With Meep, on r2SCAN, we obtain for Sc3Co2ZnIn3 (space group P-6) a WGP extinction ratio at 248 nm of 27.7 dB and a WGP transmittance at 248 nm of 47 %.
Calculations on orthorhombic CaTiO₃ (space group Pnma) with Boltzmann equation in r2SCAN yield a fraction of the phonon thermal conductivity carried by interband tunneling at 300 K (r2SCAN BTE) of 41.12 %, a highest-to-lowest directional ratio of lattice thermal conductivity κl at 300 K obtained by solving the BTE with r2SCAN force constants of 1.12, a lowest principal lattice thermal conductivity at 300 K from the phonon Boltzmann equation with r2SCAN force constants of 3.03 W m⁻¹ K⁻¹, an average phonon broadening relative to mode frequency at 300 K from the BTE with the r2SCAN functional of 6.28 % and a lattice thermal conductivity (κxx + κyy + κzz)/3 at 300 K in r2SCAN of 3.19 W m⁻¹ K⁻¹. Experiment gives it a thermal conductivity of 0.0439 W/(cm K) (335.2 K).
With r2SCAN+D4, we obtain for SbAs₃Te₆ (space group Cm) a net spin moment of 0.00 Bohr magnetons per atom.
Calculations on antiperovskite Ti₃AlN with r²SCAN yield a formation energy per atom of -1.03 eV/atom.